Computed values

## InGaSb2(112) [zincblende (110)] contacted by Nb5Te4(100)
r2SCAN+rVV10 with HSE06 band edges results
remark: this method failed a lab check: a barrier's change between two metals on one substrate
n-type Schottky barrier: -0.02 eV
p-type Schottky barrier: 0.13 eV

## P63/mmc Ti2AlN(0001) on Ia-3 Dy2O3(110)
r2SCAN+rVV10 results
minimum distance across the interface d_min: 1.96 Å
interface dipole barrier: 3.26 eV